First-principles data

compound  symmetry  system  functional  remark  result
GeO10Sb3Sn  C2  -  r²SCAN  doubtful: the cell and its end members may not have kept one structure  energy of mixing from Sn2Sb3O10 and Ge2Sb3O10 in the C2/m structure -1.076 meV/atom
In3Al2NP4  Cm  neutral Li interstitial, 30-atom cell, from the pure elements  r²SCAN  -  defect formation energy -0.01 eV
SrPt4Ga2  P42/mnm  -  OFR2  doubtful: it includes the strain energy of another functional's geometry  energy of formation -0.76 eV/atom
Ba2O6TiZr  Fm-3m  La dopant on a Zr site (La_Zr), on 1 of 4 sublattice sites  r²SCAN  doubtful  net spin moment of the cell 1 μB; largest spin moment on one atom 0.098 μB
TiCo  Pnma  (100) surface, 7.8 Å film  optB88-vdW  doubtful: it includes the strain energy of another functional's geometry  surface energy 2.54 J/m2
Ba8Bi5Se  I-4  neutral Bi vacancy (V_Bi) (site 1 of 2), 28-atom supercell, elemental reference states  DFT-LDA  doubtful: it includes the strain energy of another functional's geometry  defect formation energy 1.34 eV
Ta7Nb7V7C12P2  P1  close pair  DFT-LDA  -  density of states within about 0.4 eV of the Fermi level 0.482 states/eV per atom
Mg2Pb3S3Se2  R3m  (11-20) surface, 8.1 Å film  PET-OMAD-S (machine-learned potential)  doubtful: the cells may differ in a second way, such as a distortion that only some of them made, so their differences needn't come from the stated change  surface energy 0.41 J/m2
Mo7Nb9  Pm-3m  Ta dopant on a Nb site (Ta_Nb) (next to 8 Nb), on 1 of 18 sublattice sites  vdW-DF3-opt1  -  density of states within about 0.4 eV of the Fermi level 0.762 states/eV per atom
HfRu3Zr2  P4/mmm  Nb dopant on a Hf site (Nb_Hf), on 1 of 4 sublattice sites  GGA-PBEsol  -  density of states within about 0.4 eV of the Fermi level 0.431 states/eV per atom
Ba2Pd4Sn3Sr  P-4m2  neutral Pd antisite on the Sn site (Pd_Sn) (4-fold site), 30-atom supercell, elemental reference states  GGA-PBEsol  -  defect formation energy 1.21 eV
Br6KNaTe(11-20) slab  P312  film thickness 3.7 Å  GGA-PBEsol  -  surface energy 0.24 J/m2
SrCaSb2O2Se3  Cm  -  OFR2  -  volume 22.4 Å³/atom
MoWIr4Al2  P4/mmm  -  GGA-PBEsol  -  theoretical band gap 0.00 eV
MgCd2HgTe4  P3m1  neutral Mg vacancy, 32-atom cell, from the pure elements  GGA-PBEsol  -  defect formation energy 3.37 eV
Mg2Sc2Pt3  R-3m  -  GGA-PBEsol  -  lowest optical phonon at the zone centre (negative if imaginary) 68.10 cm⁻¹